{"formula": "V8N", "sg": "P42/mnm", "case": "(100) surface, 17.2 Å film", "xc": "r2SCAN", "average distance from each atom to its closest neighbor [Å]": 2.199, "film thickness (nucleus to nucleus) [Å]": 15.84, "shortest interatomic distance [Å]": 1.880}
{"formula": "tetragonal Fe2PdNi intermetallic", "sg": "I4/mmm, #139", "case": "(100) face, film thickness 7.2 Å", "xc": "PBEsol", "average distance from each atom to its closest neighbor [Å]": 2.498, "film thickness (nucleus to nucleus) [Å]": 5.605, "shortest interatomic distance [Å]": 2.472}